First-principles data

According to r2SCAN+rVV10, MgSbO2F (P21/m) (-1% uniaxial strain along [001]) has an E(ε) − E(0) of 0.398 meV/atom and a σ (uniaxial, tension positive) of -0.956 GPa. At the PET-OMAD-S (machine-learned potential) level, o-HfO<sub>2</sub> (No. 29) (uniaxial strain ∥ [100]: +1%, transverse dimensions constant) shows an E(ε) − E(0) of 1.257 meV/atom and a σ (uniaxial, tension positive) of 3.651 GPa. At the r2SCAN level, HfSiO<sub>4</sub> (No. 141) ((001)-plane biaxial strain: +2%) shows an E(ε) − E(0) of 10.55 meV/atom and a half-trace of the in-plane stress tensor (compression negative) of 7.497 GPa. According to rVV10, 3R-MoSe<sub>2</sub> (uniaxial strain ∥ [11-20]: -3%, transverse dimensions constant) has an E(ε) − E(0) of 10.52 meV/atom and a σ (uniaxial, tension positive) of -5.503 GPa.